Calculated properties

DFT (PBEsol) gives SiGe (P1, triclinic) a calculated max. energy gap near E_F of 0.389 eV and a calculated energy of the lowest unoccupied state relative to the highest occupied state of 0.389 eV. In experiments on Si0.5Ge0.5 (alloy, amorphous), the optical gap is 1.43 eV (film, hydrogenated a-Si,Ge:H, about 50 at.% Ge, magnetron sputtered, Tauc plot).
hybrid DFT (HSE06) gives Te substituting for Se in CaSeO4 (Cmce) (1 in 4) a calculated max. energy gap near E_F of 5.083 eV and a calculated energy of the lowest unoccupied state relative to the highest occupied state of 5.083 eV.
PBE0 predicts that Ca2CoCuN2 (Pmmm, orthorhombic) has a calculated max. energy gap near E_F of 2.053 eV, a calculated energy of the lowest unoccupied state relative to the highest occupied state of 2.053 eV and a maximum site-projected spin moment of 1.737 Bohr magnetons.
hybrid DFT (HSE06) gives CuHg2BSe4 (I-4, tetragonal) a calculated max. energy gap near E_F of 0.762 eV and a calculated energy of the lowest unoccupied state relative to the highest occupied state of 0.762 eV.